Simulation summary

We ran HSE06 on rhombohedral Ca3Ni8In (space group R3m, rhombohedral) and found that its density of states within about 0.4 eV of the Fermi level is 0.478 states/eV per atom.
When a Pb dopant on a Ga site in tetragonal Y2Rh3GaGe4 (space group P-4m2, tetragonal) (1 in 4) is calculated with HSE06, the density of states within about 0.4 eV of the Fermi level is 0.346 states/eV per atom.
We ran r2SCAN+SOC on a neutral Te vacancy in La4PoTe3 (space group Pm-3m) (32-atom cell) and found that its density of states within about 0.4 eV of the Fermi level is 0.738 states/eV per atom.
We ran r2SCAN on a neutral Ca-site vacancy in orthorhombic CaPdCd (space group Pnma, orthorhombic) (24-atom cell) and found that its density of states within about 0.4 eV of the Fermi level is 0.381 states/eV per atom.
When trigonal FeZn2Al6 (space group P31m, trigonal) is calculated with r2SCAN, the density of states within about 0.4 eV of the Fermi level is 0.379 states/eV per atom.
We ran PBEsol on a neutral La antisite on the Mg site in tetragonal Mg2LaPt2 (space group P4/mmm, tetragonal) (30-atom cell) and found that its density of states within about 0.4 eV of the Fermi level is 0.592 states/eV per atom.
When monoclinic Pt8Bi (space group C2/m, monoclinic) is calculated with HSE06, the density of states within about 0.4 eV of the Fermi level is 0.767 states/eV per atom.
When Cd substituting for W in WP2 (space group Cmc21) (1 in 12) is calculated with PBEsol, the density of states within about 0.4 eV of the Fermi level is 0.231 states/eV per atom.
We ran PBEsol on a La dopant on a Sr site in tetragonal SrFeB (space group P4/nmm, tetragonal) (1 in 8) and found that its density of states within about 0.4 eV of the Fermi level is 0.830 states/eV per atom, its spin polarisation near the Fermi level is -30.77 %, its net spin moment of the cell is 6.105 μB and its largest spin moment on one atom is 0.808 μB.
When a neutral Sc antisite on the Ag site in rhombohedral Sc4Pt2PdAg (space group R-3m, rhombohedral) (32-atom cell) is calculated with r2SCAN+D3(BJ)-ATM, the density of states within about 0.4 eV of the Fermi level is 0.773 states/eV per atom.
We ran PBEsol on a neutral S-site vacancy (site 2 of 3) in a sheet of MnNb2S6 (27-atom cell) (remark: not the ground state) and found that its density of states within about 0.4 eV of the Fermi level is 0.308 states/eV per atom, its spin polarisation near the Fermi level is -22.70 %, its net spin moment of the cell is 9.07 μB and its largest spin moment on one atom is 3.150 μB.
When a Nb dopant on a vanadium site (12-fold site) in tetragonal V5Sb4 (space group I4/m, tetragonal) (1 in 15) is calculated with OFR2, the density of states within about 0.4 eV of the Fermi level is 0.737 states/eV per atom.
When a neutral Zr vacancy in YZrZn4 (space group F-43m) (24-atom cell) is calculated with MGGAC, the density of states within about 0.4 eV of the Fermi level is 0.751 states/eV per atom.
We ran HSE12s on a neutral Se-site vacancy (next to 2 Hf and 1 Ta) in a sheet of HfZrTa2Se8 (36-atom cell) and found that its density of states within about 0.4 eV of the Fermi level is 0.234 states/eV per atom.
When a neutral Co antisite on the Nb site in cubic Nb3Co (space group Pm-3n, cubic) (32-atom cell) is calculated with optB88-vdW, the density of states within about 0.4 eV of the Fermi level is 1.129 states/eV per atom.
We ran LDA on a Hg dopant on a Ga site (5-fold site) in orthorhombic Ca2CuGa3Al4 (space group C222, orthorhombic) (1 in 9) and found that its density of states within about 0.4 eV of the Fermi level is 0.286 states/eV per atom.